crystal  symmetry  theory  ΔEf [eV per atom]
Ag2 Cu1  I4/mcm, No. 140  DFT-HSE06  0.09
Mg6 O8 Zr1  Fm3̄m, No. 225  r²SCAN+D3(BJ)  -3.04